splitting of CHCO* into co-products CH* and CO* on the (321) face of molybdenum by r2SCAN+rVV10//rev-vdW-DF2 (remark: the same calculation in rev-vdW-DF2 missed its lab check; the saddle has no imaginary mode on a rigid slab) -> activation energy from the adsorbed reactant 0.92 eV
reaction Ru(Me-amd)2(CO)2* → Ru(Me-amd)(CO)2* + Me-amd* on Ru(10-15), Me-amd: N,N'-dimethylacetamidinate by optB88-vdW//rev-vdW-DF2 (remark: the same calculation in rev-vdW-DF2 missed its lab check) -> activation energy from the adsorbed reactant 0.08 eV, TS energy vs. gas-phase reactant -5.47 eV
bond scission of adsorbed CH2C(O)CHCCHCH that gives CH2C(O)CHCCHC* and H* on rhodium (111) by r2SCAN+rVV10//rev-vdW-DF2 (remark: the same calculation in rev-vdW-DF2 missed its lab check; the slab's lower magnetic state isn't used) -> activation energy from the adsorbed reactant 0.51 eV